First-principles data

a-In–Ga–Zn–O with cation ratio In:Ga:Zn = 4:1:1, O vacancy with one H 3.5 Å away (charge 0; as H on metal; the missing O was bonded to 2 In, 1 Ga and 1 Zn; the metals nearest to the vacant site are Zn at 1.9 Å, In at 1.9 Å, Zn at 2.7 Å, In at 2.7 Å and In at 3.5 Å)
functional: LAK on r²SCAN geometries
remark: not checked against measurements; a learned potential made the glass; it may ionize in a larger cell; this form is never the stable one in HSE06
standard deviation of the full EPR spectrum due to In, Ga and H hyperfine splittings: 153.9 mT
standard deviation of the full EPR spectrum due to In, Ga and H hyperfine splittings excluding the largest-contributing nucleus: 11.9 mT
normalized participation ratio of the spin density (~170-atom cell): 0.056

a-In–Ga–Zn–O with cation ratio In:Ga:Zn = 1:2:1, O vacancy holding one H (charge 0; as H on metal; the missing O was bonded to 1 In, 1 Ga and 1 Zn; nearest metals Zn at 1.7 Å, Ga at 2.0 Å, In at 2.6 Å, Ga at 3.1 Å and Ga at 3.3 Å)
functional: HSE06 on r²SCAN geometries
remark: not checked against measurements; a learned potential made the glass; it may ionize in a larger cell; this form is never the stable one in HSE06
standard deviation of the full EPR spectrum due to In, Ga and H hyperfine splittings: 174.8 mT
standard deviation of the full EPR spectrum due to In, Ga and H hyperfine splittings excluding the largest-contributing nucleus: 114.8 mT
normalized participation ratio of the spin density (~170-atom cell): 0.029

amorphous gallium zinc oxide with an atomic Ga:Zn ratio of 1:2, O vacancy holding one H (charge 0; as H on metal; the missing O was bonded to 4 Zn; nearest metals Zn at 1.5 Å, Zn at 1.6 Å, Zn at 1.8 Å, Zn at 2.4 Å and Zn at 3.5 Å)
functional: LAK on r²SCAN geometries
remark: not checked against measurements; a learned potential made the glass; this form is never the stable one in HSE06
standard deviation of the full EPR spectrum due to In, Ga and H hyperfine splittings: 4.9 mT
standard deviation of the full EPR spectrum due to In, Ga and H hyperfine splittings excluding the largest-contributing nucleus: 1.4 mT
normalized participation ratio of the spin density (~160-atom cell): 0.051

amorphous In-Zn oxide (In:Zn = 1:1), O vacancy holding one H (charge 0; as H on metal; the missing O was bonded to 2 In and 1 Zn; nearest metals Zn at 1.9 Å, In at 2.1 Å, In at 2.9 Å, In at 3.2 Å and In at 3.4 Å)
functional: r2SCAN
remark: not checked against measurements; a learned potential made the glass; it may ionize in a larger cell; this form is never the stable one in HSE06
standard deviation of the full EPR spectrum due to In, Ga and H hyperfine splittings: 726.1 mT
standard deviation of the full EPR spectrum due to In, Ga and H hyperfine splittings excluding the largest-contributing nucleus: 23.7 mT
normalized participation ratio of the spin density (~160-atom cell): 0.030

a-In–Ga–Zn–O with cation ratio In:Ga:Zn = 2:1:1, O vacancy with one H 2.0 Å away (charge 0; as H on metal; the missing O was bonded to 2 In and 2 Zn; the metals nearest to the vacant site are In at 2.1 Å, In at 2.2 Å, Zn at 2.2 Å, Zn at 2.4 Å and Zn at 3.4 Å)
functional: HSE06 on r²SCAN geometries
remark: not checked against measurements; a learned potential made the glass; it may ionize in a larger cell; this form is never the stable one in HSE06
standard deviation of the full EPR spectrum due to In, Ga and H hyperfine splittings: 251.5 mT
standard deviation of the full EPR spectrum due to In, Ga and H hyperfine splittings excluding the largest-contributing nucleus: 71.1 mT
normalized participation ratio of the spin density (~170-atom cell): 0.072

amorphous indium gallium oxide with an atomic In:Ga ratio of 1:2, O vacancy holding one H (charge 0; as H on metal; the missing O was bonded to 3 Ga; nearest metals Ga at 1.6 Å, Ga at 1.9 Å, Ga at 2.3 Å, In at 3.3 Å and In at 3.7 Å)
functional: r2SCAN
remark: not checked against measurements; a learned potential made the glass; it may ionize in a larger cell; this form is never the stable one in HSE06
standard deviation of the full EPR spectrum due to In, Ga and H hyperfine splittings: 82.0 mT
standard deviation of the full EPR spectrum due to In, Ga and H hyperfine splittings excluding the largest-contributing nucleus: 38.5 mT
normalized participation ratio of the spin density (~180-atom cell): 0.042

amorphous InGaZnO4 quenched at 3 K/ps, O vacancy holding one H (charge 0; as H on metal; the missing O was bonded to 2 In and 1 Zn; nearest metals In at 1.9 Å, In at 2.1 Å, Zn at 2.1 Å, Ga at 3.3 Å and Zn at 3.4 Å)
functional: r2SCAN
remark: not checked against measurements; a learned potential made the glass; it may ionize in a larger cell; this form is never the stable one in HSE06
standard deviation of the full EPR spectrum due to In, Ga and H hyperfine splittings: 391.6 mT
standard deviation of the full EPR spectrum due to In, Ga and H hyperfine splittings excluding the largest-contributing nucleus: 165.7 mT
normalized participation ratio of the spin density (~170-atom cell): 0.062

amorphous In-Ga-Zn oxide (In:Ga:Zn = 3:2:1), O vacancy holding one H (charge 0; with one electron trapped on metals)
functional: LAK on r²SCAN geometries
remark: not checked against measurements; a learned potential made the glass; such forms are almost never the stable ones; most sites may ionize in a larger cell; some sites have a separate and much higher structure than the next lower charge's
SD of the complete ESR hyperfine pattern from In, Ga and H (14-site average): 236.1 mT
total In, Ga and H hyperfine broadening of the ESR signal (1σ), lowest of 14 sites: 65.7 mT
standard deviation σ of the entire electron paramagnetic resonance spectrum due to indium, gallium and hydrogen hyperfine splittings, largest of 14 sites: 544.7 mT
1σ scatter over 14 sites in the square root of the second central moment of the full ESR spectrum from In, Ga and H hyperfine splittings: 155.6 mT

amorphous In-Ga-Zn oxide (In:Ga:Zn = 1:1:2), O vacancy with one H 2.1 Å away (charge 0; as H on metal; the missing O was bonded to 1 In, 1 Ga and 2 Zn; the metals nearest to the vacant site are Zn at 1.6 Å, Zn at 1.9 Å, In at 2.2 Å, Ga at 3.0 Å and Ga at 3.5 Å)
functional: r2SCAN
remark: not checked against measurements; a learned potential made the glass; it may ionize in a larger cell; this form is never the stable one in HSE06
standard deviation of the full EPR spectrum due to In, Ga and H hyperfine splittings: 27.0 mT
standard deviation of the full EPR spectrum due to In, Ga and H hyperfine splittings excluding the largest-contributing nucleus: 16.7 mT
normalized participation ratio of the spin density (~160-atom cell): 0.072

amorphous In-Ga-Zn oxide (In:Ga:Zn = 2:1:2), O vacancy with one H 3.8 Å away (charge 0; as H on metal; the missing O was bonded to 2 In and 1 Zn; the metals nearest to the vacant site are Zn at 1.6 Å, Ga at 1.8 Å, Zn at 2.2 Å, Zn at 3.1 Å and In at 3.1 Å)
functional: LAK on r²SCAN geometries
remark: not checked against measurements; a learned potential made the glass; this form is never the stable one in HSE06
standard deviation of the full EPR spectrum due to In, Ga and H hyperfine splittings: 60.5 mT
standard deviation of the full EPR spectrum due to In, Ga and H hyperfine splittings excluding the largest-contributing nucleus: 4.6 mT
normalized participation ratio of the spin density (~160-atom cell): 0.049

amorphous In-Ga-Zn oxide (In:Ga:Zn = 5:1:6), O vacancy with one H 2.4 Å away (charge 0; as H on metal; the missing O was bonded to 2 In and 2 Zn; the metals nearest to the vacant site are In at 1.8 Å, In at 2.0 Å, In at 2.5 Å, Zn at 2.5 Å and Zn at 2.8 Å)
functional: r2SCAN
remark: not checked against measurements; a learned potential made the glass; it may ionize in a larger cell; this form is never the stable one in HSE06
standard deviation of the full EPR spectrum due to In, Ga and H hyperfine splittings: 285.9 mT
standard deviation of the full EPR spectrum due to In, Ga and H hyperfine splittings excluding the largest-contributing nucleus: 82.0 mT
normalized participation ratio of the spin density (~160-atom cell): 0.073

amorphous gallium zinc oxide with an atomic Ga:Zn ratio of 1:1, O vacancy holding one H (charge 0; as H on metal; the missing O was bonded to 1 Ga and 3 Zn; nearest metals Zn at 1.9 Å, Zn at 2.1 Å, Ga at 2.1 Å, Zn at 3.0 Å and Ga at 3.3 Å)
functional: HSE06 on r²SCAN geometries
remark: not checked against measurements; a learned potential made the glass; the structure isn't a minimum in HSE06; it may ionize in a larger cell; this form is never the stable one in HSE06
standard deviation of the full EPR spectrum due to In, Ga and H hyperfine splittings: 8.5 mT
standard deviation of the full EPR spectrum due to In, Ga and H hyperfine splittings excluding the largest-contributing nucleus: 6.4 mT
normalized participation ratio of the spin density (~160-atom cell): 0.042